According to DFT (r2SCAN), orthorhombic Ti₃MoSi₃Ge (Pmm2, #25) (biaxial ε_∥ = +2.4%, (001) plane) has a DOS near E_F (about ±0.2 eV) of 0.519 states/eV per atom. At the HSE06@PBE level, WMoTe4 (P-6m2) shows a computed VBM–CBM gap of 1.14 eV. At the DFT (r2SCAN) level, monoclinic BaSnS₂ (P2₁/c, #14) (+2% uniaxial deformation along [010]) shows a direction-averaged hole mass m_h (harmonic mean) of 0.494 m0, an elastic strain energy of 1.441 meV atom⁻¹ and a uniaxial stress (+ tensile, − compressive) of 0.754 GPa. At the DFT (PBEsol) level, orthorhombic MnPd₂Ni (Pmm2, #25) ([100], [010] shear strain component = +3.6%) shows a computed VBM–CBM gap of 0.00 eV. According to MACE-MPA-0 (machine-learned potential), trigonal Hf₂NbO₆ (P3̄m1, #164) has a c44 of 166.7 GPa, a ν_VRH of 0.334, a longitudinal acoustic velocity (polycrystalline average) of 6.602 km s⁻¹, a transverse acoustic velocity v_T in polycrystalline form of 3.293 km s⁻¹ and a θ_D from the mean sound velocity of 497.7 K. According to DFT (r2SCAN), TlSe-type TlInS₂ (I4/mcm, #140) ([001], [100] shear strain component = +4.5%) has an elastic strain energy of 1.591 meV atom⁻¹ and a shear component of the stress tensor of 0.446 GPa. At the DFT (PBE) level, ilmenite-type MgGeO3 (R-3) shows a density ρ of 4.769 g/cc, a mean NN distance of 1.921 Å, a lattice parameter a of 5.011 Å, a lattice parameter c of 13.93 Å and a mean distance d_avg of the 6 nearest atoms from the Ge site of 1.933 Å. Experimentally, MgGeO3 (R-3) has a density of 4.97 g/cm³ (ilmenite) and a = 4.936, c = 13.76 Å (ilmenite). At the DFT (r2SCAN) level, orthorhombic ordered Sn₀.₅Si₀.₅O₂ (Imm2, #44) (P = 7.5 GPa) shows an electron band mass of 0.56 m0. At the GFN1-xTB (tight binding) level, trigonal ZrPtSe₄ (P3̄m1, #164) (remark: doubtful: it relaxed to a cell whose proportions differ from the given one's by over 8%; without LO-TO splitting) shows a top zone-centre optical mode of 208 cm-1. According to HSE06@PBE, cristobalite-type BPO₄ (biaxial ε_∥ = +0.8%, (001) plane) has a computed smallest valence-to-conduction band gap at the same k-point of 9.547 eV. According to LAK, monoclinic ordered AlP₀.₇₅Sb₀.₂₅ (Cm, #8) ([010], [001] shear strain component = +1.2%) (remark: doubtful) has a direction-averaged hole mass m_h (harmonic mean) of 0.313 m0. At the DFT (PBE) level, cubic VC (Fm3̄m, #225) (lattice parameters set to TiC values) shows a bulk elastic modulus of 179 GPa.